Simulation summary

trigonal Sr₂Ni₄GeSi (101̄0) surface (space group P3̄m1, no. 164), slab thickness = 3.5 Å by r2SCAN meta-GGA → surface energy per unit area 1.59 J m-2